First-principles data

HSE06 ΔSCF on r2SCAN+rVV10 geometries run on amorphous SiO2 with 4.1 OH groups/nm², N atom (in a molecule with no bond to the surface; bonded to 2 C and Hf; one of 3 alike) of intact adsorbed HfCp(NMe2)3, surface coverage 0.69 nm⁻² (remark: not checked against measurements; one small patch, and a learned potential made the glass; the surface is metastable, as it has a lower form; at best metastable, as a reacted form is lower) finished: core-level N 1s binding-energy shift (relative to N bonded to 2 C and Hf in gaseous HfCp(NMe2)3) = 0.52 eV
r2SCAN run on a-InGaZnO4 obtained at a quenching rate of 270 K ps⁻¹, O atom (bonded to 2 In and 1 Zn; 2.94 Å from the defect) at an O vacancy holding one H (charge +1; as H on metal; the missing O was bonded to 2 In and 2 Ga; nearest metals Ga at 1.8 Å, In at 2.1 Å, Ga at 2.3 Å, In at 2.5 Å and In at 3.6 Å) (remark: such values missed their lab check; a learned potential made the glass) finished: quadrupole coupling C_Q of ¹⁷O = 6.18 MHz, field-gradient asymmetry η = 0.25
r2SCAN+rVV10 run on silicon-rich amorphous SiN:H containing 13 at.% hydrogen (modeled as Si52N56H16), reaction Si-N + HF → Si-F + H-N of one molecule with one Si-N bond, lowest identified by screening such bonds (remark: barely checked against measurements; the glass is a bond-switching model; probably about 0.2 eV too low, to judge by coupled cluster on molecules; the molecule may have easier ways to react; the attacked bond doesn't fully break) finished: transition-state energy (relative to the free gas and the empty glass) = -0.37 eV
HSE06 on r2SCAN geometries run on amorphous In-Ga-Zn oxide (In:Ga:Zn = 2:2:1), O atom (bonded to 2 In and 1 Ga at 1.90 to 2.11 Å), defect-free, quenched sample 4 (remark: such values missed their lab check; a learned potential made the glass) finished: quadrupole coupling C_Q of ¹⁷O = 5.18 MHz
optB88-vdW//rev-vdW-DF2 run on the reaction CuI* + H* → Cu* + HI* on Al-terminated θ-CuAl2(001) (remark: this method puts whole depositions too far uphill; the surface itself rearranges) finished: reaction energy (each species adsorbed separately) = 1.74 eV
r2SCAN+rVV10 run on (OH + H)/Si(100)-(2×1) at one pair per dimer with all OH along the same edge of the row, reaction O-H* + InMe3 → O-InMe2* + CH4 (first ligand exchange), simulation box cross-sectional area: 1.18 nm2 finished: zero-point correction to the activation barrier (from the adsorbed state) = -0.13 eV, zero-point correction to the transition-state energy (relative to the separated reactants) = -0.06 eV, zero-point correction to the adsorption energy before reaction = 0.07 eV, zero-point correction to the reaction energy (from the separated reactants to the separated products) = 0.04 eV
harmonic transition-state theory on rev-vdW-DF2 run on Rh(C2H5)Cl2(ads) → Rh(C2H4)Cl2(ads) + H(ads) on RhAl(110) with mixed Al/Rh termination (remark: this method missed its lab check on barriers) finished: log10 of the forward rate constant in s⁻¹ (200 °C) = 5.1, log10 of the forward rate constant in s⁻¹ (300 °C) = 6.5, log10 of the forward rate constant in s⁻¹ (400 °C) = 7.6, log10 of the backward rate constant in s⁻¹ (300 °C, per site at unit coverages) = 4.0
LAK ΔSCF on r2SCAN geometries run on amorphous 10:1:1 indium-gallium-zinc oxide, In atom (neighbours O at 2.14, 2.19, 2.19, 2.21 and 2.28 Å; H at 1.82 Å; nearest metal Ga at 3.12 Å; 1.82 Å from the defect) at interstitial H (charge -1; as H on metal; nearest metals In at 1.8 Å, In at 2.1 Å, In at 2.9 Å, In at 2.9 Å and In at 3.2 Å) (remark: not checked against measurements; a learned potential made the glass; usually not the lowest form at this charge; without the cell's charged background, about 0.2 eV higher per unit of positive charge) finished: core-level In 3d binding-energy shift (relative to its element's mean in the defect-free film) = -0.16 eV
ωB97X-D3(BJ) run on gaseous IrI⁺, quartet, cation of: iridium monoiodide (remark: the ion may have a lower form) finished: Hirshfeld charge on the Ir atom = 0.59 e, Hirshfeld charge on the I atom = 0.41 e, Hirshfeld spin population on the Ir atom = 2.31, Hirshfeld spin population on the I atom = 0.69
r2SCAN run on zinc-blende ZnSe (F-43m, #216), Sn_{Se} center (remark: the spin is unsure) finished: unpaired electrons (charge +4) = 0.0, unpaired electrons (charge -1) = 1, unpaired electrons (charge -2) = 0.0
ωB97M-V//ωB97X-D3(BJ) run on B(SiCl3)Cl2⁻(g) → BCl2(g) + SiCl3⁻(g) (remark: not checked against measurements) finished: dissociation energy at 0 K = 2.34 eV
ωB97M-V//ωB97X-D3(BJ) run on gas-phase cleavage of Al(SiH3)Cl⁺ into AlCl and SiH3 with charge retention on SiH3 (remark: not checked against measurements) finished: dissociation energy at 0 K = 2.17 eV
r2SCAN+rVV10 run on a shorted capacitor of wurtzite Al0.67Sc0.33N (0001) between Pt(111) electrodes, 8 cation planes thick, ordered alloy with zigzag chains of the rarer cation, fcc Pt strained to fit the film, abrupt single-domain model, with 2/3 N added for each outermost cation at its top interface, at the bottom electrode (remark: this method missed its lab check; an electrode reconstructed; includes any change in the interface's bonding) finished: change in the electron barrier on polarization switching (pointing away from the electrode minus toward it) = -0.32 eV, change in the electron barrier on polarization switching (pointing away from the electrode minus toward it, scaled to a thick film) = -0.32 eV, effective screening length = -0.013 Å
r2SCAN on r2SCAN+rVV10 geometries run on bare Cu(111) slab, C atom (in C6H16NSi; bonded to 3 H and C; one of 4 alike) of reacted SiH3(NiPr2) (split into C6H16NSi (on Cu) and H (on Cu)), surface coverage 1.14 nm⁻² (remark: other products may be lower) finished: Bader charge of C (ground state) = 0.08 e, range of the initial-state C 1s shifts over the like atoms (highest less lowest) = 0.05 eV
r2SCAN-D4//ωB97X-D3(BJ) run on ionizing collision of an electron with a free WCl5(NCO) molecule producing WCl4(NCO) + Cl⁺ + 2e (remark: not checked against measurements) finished: thermochemical threshold energy at 0 K = 15.62 eV
r2SCAN+rVV10 run on H-saturated 4H-SiC(11-20), neutral Al atom on Si's site, slab model with a 1.07 nm² lateral cell finished: mean length of the Al atom's bonds to the host (in the top atomic layer) = 2.01 Å, mean length of the Al atom's bonds to the host (in the second atomic layer) = 1.99 Å, mean length of the Al atom's bonds to the host (in the third atomic layer) = 2.20 Å, mean length of the Al atom's bonds to the host (in the fourth atomic layer) = 1.98 Å, mean length of the Al atom's bonds to the host (in the fifth atomic layer) = 1.98 Å, mean length of the Al atom's bonds to the host (in the top atomic layer, without that site's H) = 2.50 Å
rev-vdW-DF2 run on HF on the Al-terminated (110) surface of Al3Ta (remark: this method missed its lab check on binding energies) finished: harmonic free energy of adsorption at 10 Pa (200 °C) = 0.62 eV, harmonic free energy of adsorption at 10 Pa (300 °C) = 0.80 eV, harmonic free energy of adsorption at 10 Pa (400 °C) = 0.98 eV
HSE06 run on 4H-carborundum, Fe_{Si} center, 4H polytype, charge -2, spin 2, on the hexagonal site of Si, about Cs symmetry, nucleus: Si with 4 C at 1.82 to 1.91 Å, 3.07 Å from the atom with the most spin, mean of 2 alike, the lower in isotropic coupling's size of 2 such (remark: sensitive to the k-mesh) finished: net spin on the atom (in its Voronoi cell) = 0.015 electrons, net s spin on the atom (in its PAW sphere) = 0.002 electrons, net p spin on the atom (in its PAW sphere) = 0.002 electrons, net d spin on the atom (in its PAW sphere) = 0.004 electrons
ωB97M-V//ωB97X-D3(BJ) run on gaseous SiH2(NHMe2), name: (dimethylamine)dihydridosilicon finished: change in the cation's energy on relaxing from the neutral's geometry = -0.62 eV
HSE06 on r2SCAN geometries run on amorphous InZnO_x (In/Zn = 1/5), Zn atom (bonded to 4 O; 3.62 Å from the defect) at an O vacancy holding two H (charge +2; as one H on metal and a hydroxyl; the missing O was bonded to 3 In; nearest metals In at 2.1 Å, In at 2.2 Å, In at 2.9 Å, Zn at 3.5 Å and In at 3.6 Å) (remark: such values missed their lab check; a learned potential made the glass) finished: quadrupole coupling C_Q of ⁶⁷Zn = 23.7 MHz
transition-state theory on r2SCAN+rVV10 run on amorphous Al2O3 with 7.2 OH/nm², reaction O-H* + Mo(NtBu)2(NMe2)2 → O-Mo(NtBu)2(NMe2)* + HNMe2 (Mo(NtBu)2(NMe2)2 = bis(tert-butylimido)bis(dimethylamido)molybdenum), 2.22 nm² periodic slab, gas held at 10 Pa (remark: this method missed its lab check on sticking probabilities; includes a surface proton's move; no saddle was found; one patch of a glass that a learned potential made; the path is probably at a poor site; the slab has a lower form) finished: log10 of the net rate per site in s⁻¹, ignoring competing reactions (150 °C) = 1.6, log10 of the net rate per site in s⁻¹, ignoring competing reactions (250 °C) = 1.5, log10 of the net rate per site in s⁻¹, ignoring competing reactions (350 °C) = 1.2, log10 of the net rate per site in s⁻¹, ignoring competing reactions (450 °C) = 1.0
harmonic transition-state theory on optB88-vdW//rev-vdW-DF2 run on reaction Ti(CH3CH(CH3)O)(NH3)* → Ti(CH3CH(CH3)O)(NH2)* + H* on N/Ti-terminated TiN(100) (remark: the same calculation in rev-vdW-DF2 missed its lab check on barriers; the barrier may be too low, as DFT didn't follow the whole path) finished: log10 of the forward rate constant in s⁻¹ (200 °C) = 9.9, log10 of the forward rate constant in s⁻¹ (300 °C) = 10.3, log10 of the forward rate constant in s⁻¹ (400 °C) = 10.7, log10 of the backward rate constant in s⁻¹ (300 °C, per site at unit coverages) = 1.6
LDA on r2SCAN+rVV10 geometries run on shorted MIM capacitor with a wurtzite AlN(0001) dielectric and Mo(110) electrodes, 12-cation-layer monodomain film, abrupt interfaces, body-centered cubic molybdenum strained to match (remark: the same calculation in HSE06 missed its lab check) finished: electron barrier (interface that the polarization points away from) = 1.95 eV, electron barrier (interface that the polarization points toward) = 2.54 eV, hole barrier (interface that the polarization points away from) = 2.38 eV, hole barrier (interface that the polarization points toward) = 1.79 eV
r2SCAN-D4/SMD//B3LYP-D4 run on the aqueous cleavage of the Si-C bond of Si(OH)3-CH2SiH3 (a cluster model of SiC or SiCO) by HF2⁻, 2 further explicit waters, etchant at 1 mol/L, associative path (remark: this method missed its lab check) finished: Gibbs energy barrier at 25 °C (largest rise from the reactants or any minimum reached first) = 139.4 kJ/mol, log10 of the Eyring rate per bond in s⁻¹ (25 °C, 1 mol/L of etchant) = -11.6
HSE06 (partly with r2SCAN force constants) + T-matrix and Boltzmann transport run on zinc-blende gallium monoarsenide, vanadium-on-Ga substitution, neutral defect with 2 unpaired electrons, concentration 1 × 10²⁰ cm⁻³ (remark: the same calculation in r2SCAN missed its lab check; leaves out scattering by the defect's spin or reorientation; from a small supercell, whose images affect the defect strongly) finished: lattice thermal conductivity at 200 K = 52.6 W/(m K), lattice thermal conductivity at 400 K = 27.3 W/(m K), lattice thermal conductivity at 600 K = 18.1 W/(m K)
rev-vdW-DF2 run on SiMe3(OH) adsorbed on bare CoSi2(111), ending in a Si-Co-Si trilayer, non-dissociative adsorption, θ = 0.91 nm⁻² (remark: not checked against measurements) finished: adsorption energy (negative if bound) = -0.78 eV
harmonic transition-state theory on r2SCAN+rVV10//rev-vdW-DF2 run on the reaction CH3OH* → CH3O* + H* on Ni/Si-terminated NiSi(010) (axes b < a < c) (remark: the same calculation in rev-vdW-DF2 missed its lab check on barriers) finished: log10 of the forward rate constant in s⁻¹ (200 °C) = 12.8, log10 of the forward rate constant in s⁻¹ (300 °C) = 12.8, log10 of the forward rate constant in s⁻¹ (400 °C) = 12.8, log10 of the backward rate constant in s⁻¹ (300 °C, per site at unit coverages) = 2.5, log10 of the reaction probability per collision from the gas (300 °C) = 0.0
collision-limit rate theory on ωB97M-V//ωB97X-D3(BJ) run on insertion channel of the gas-phase SiCl2 + ZrCl4 reaction leading to Zr(SiCl3)Cl3 (remark: this method missed its lab check on rates; no saddle was found, and the real rate may be far lower; may be far slower at low pressure; the bond is only partly broken in the product) finished: log10 of an upper bound on the reaction probability per collision (100 °C, high-pressure limit) = -0.3, log10 of an upper bound on the reaction probability per collision (200 °C, high-pressure limit) = -1.1, log10 of an upper bound on the reaction probability per collision (300 °C, high-pressure limit) = -1.7, log10 of an upper bound on the reaction probability per collision (400 °C, high-pressure limit) = -2.1
r2SCAN + spin-orbit coupling + Boltzmann transport with a constant mean free path run on LuMo6Se8 (R-3, #148), r2SCAN-relaxed structure (remark: the same calculation in r2SCAN missed its lab check; the mean Hall coefficient's sign depends on the scattering that is assumed; so anisotropic that a polycrystal's value can lie far from the mean) finished: ordinary weak-field Hall coefficient at 295 K (negative if electron-like) (field along a) = 9.61 ×10⁻¹⁰ m³/C, ordinary weak-field Hall coefficient at 295 K (negative if electron-like) (field along c) = -20.4 ×10⁻¹⁰ m³/C, ordinary weak-field Hall coefficient at 295 K (negative if electron-like) (averaged over directions) = -0.386 ×10⁻¹⁰ m³/C
r2SCAN+rVV10 run on P4mm PbTiO3(001) ferroelectric capacitor with RuO2-terminated SrRuO3(001) top and bottom electrodes in short circuit, 17 cation planes thick, ending in PbO, cubic perovskite SrRuO3 strained to fit the film, abrupt single-domain model, with Ba in place of all the outermost cations at its top interface, polarized away from the top interface (remark: not checked against measurements) finished: out-of-plane strain in the film's middle (relative to the bulk at the same in-plane lattice) = -3.2 %, mean out-of-plane polar cation-anion offset in the bulk = 0.41 Å
RPBE run on Co_6 cluster on the clean TaC(100) surface, prior to any reaction with the substrate (remark: the same calculation in r2SCAN+rVV10 missed its lab check; a larger cell may hold a lower, longer shape; the program warned about an electronic state) finished: energy of the heaped or upright form less the flat-lying form = -0.45 eV
B2GP-PLYP-D3(BJ)//ωB97X-D3(BJ) run on gas-phase dissociative ionization e⁻ + W(vinyl)Cl5 → W(vinyl)Cl4 + Cl⁺ + 2 e⁻ (remark: not checked against measurements) finished: thermochemical threshold energy at 0 K = 14.93 eV